Calculated properties

When the (0001) surface of YCuSi in P63/mmc (terminated by CuSi over Y and, on the other side, terminated by Y over CuSi) is calculated with r2SCAN meta-GGA, the surface energy γ̄ (mean of top and bottom surfaces) is 1.84 J/m^2 and the mean direction-averaged surface stress (tensile positive) is 1.7 N/m.
We ran r2SCAN meta-GGA on the (10-10) surface of Sr4Zn3F14 in P-62m (ending in Zn over 2 F) and found that its γ_surf is 0.68 J/m^2.
We ran r2SCAN meta-GGA on the (010) surface of Ag3SiF7 in Cm (ending in Ag over 2 F) and found that its outward relaxation of surface Ag atoms relative to the slab center is -0.88 Å.
We ran DD-RSH-CAM on an O vacancy defect (VO) in Li4TaNb3O12 in R3 (Wyckoff site 9b, x = 0.01, y = 0.38, z = 0.47) (remark: further charges may be stable) and found that its (+1/+2) level relative to the valence band maximum is 4.77 eV, its (+1/+2) level's depth below the conduction band minimum is 1.47 eV, its (0/+1) level relative to the valence band maximum is 5.29 eV and its (0/+1) level's depth below the conduction band minimum is 0.95 eV.
When a Tb substitutional on Ba (TbBa) in Ba2Si5N8 in Pmn21 (2a position with (x, y, z) = (0, 0.14, 0.37)) is calculated with HSE06 hybrid DFT (remark: further charges may be stable; 4f levels left out), the (0/+1) level relative to the valence band maximum is 3.51 eV and the (0/+1) level's depth below the conduction band minimum is 0.62 eV.
When a Se substitutional on P (SeP) in LaAs2P3 in P21/m (at (0.28, 0.25, 0.93), Wyckoff 2e, for the growth condition that minimizes the defect's E_f) is calculated with r2SCAN with HSE06 band edges (remark: further charges may be stable), the ΔE_f(q = +1) with the Fermi energy at the VBM is 1.85 eV and the ΔE_f(q = -1) with the Fermi energy at the VBM is 1.92 eV.
We ran r2SCAN meta-GGA on the (113) surface of Mg9InBi2 in P4/mmm (terminated by Mg9InBi2 over Mg9InBi2) and found that its half the trace of the surface stress tensor (tensile positive) is 1.1 N/m.
We ran r2SCAN+U on Sr2Ti2O5 in P4/mmm and found that its magnetic moment per atom is 0.00 μ_B/atom.